Calculated properties

According to r2SCAN meta-GGA, L12 TiCo₃ in Pm3̄m has a mean Bader charge (Ti) of 1.38 e and a mean Bader charge (Co) of -0.46 e.
At the r2SCAN meta-GGA level, Mg₄Rh₃Zn in I4/mmm shows an absorption of a small sphere in water (400 to 700 nm) of 24 μm²/μm³ and an absorption of a small sphere in water (700 to 1350 nm) of 4.2 μm²/μm³.
At the r2SCAN meta-GGA level, Mn₂Fe₂₁B₆ in Fm3̄m shows a mean Bader charge (Mn) of 0.59 e, a mean Bader charge (Fe) of 0.19 e and a mean Bader charge (B) of -0.88 e.
According to r2SCAN meta-GGA, Zr₂Ta₃Ir in P6₃/mmc has a wavelength (dip in reflectance) of 390 nm and a reflectance (dip in reflectance) of 45 %.
According to r2SCAN meta-GGA, Fe₃Sb in Fm3̄m has an elastic constant (C11) of 146 GPa, an elastic constant (C12) of 127 GPa and an elastic constant (C44) of 84.9 GPa.
At the r2SCAN meta-GGA level, α-Eu₂GeS₄ shows an elastic constant (C11) of 72.3 GPa, an elastic constant (C12) of 21.4 GPa, an elastic constant (C13) of 27.2 GPa, an elastic constant (C22) of 58.5 GPa, an elastic constant (C23) of 20.1 GPa and an elastic constant (C33) of 75.2 GPa.
According to r2SCAN meta-GGA, Ag₂AlSnS₄ in I4̄ has a nearest neighbours (Al–S) of 2.26 Å, a nearest neighbours (Ag–S) of 2.55 Å and a nearest neighbours (Sn–S) of 2.60 Å.
According to r²SCAN+rVV10, Ba6SbI5 in C2/m has a mean Bader basin volume (Ba) of 31.6 Å³, a mean Bader basin volume (Sb) of 58.2 Å³ and a mean Bader basin volume (I) of 51.7 Å³.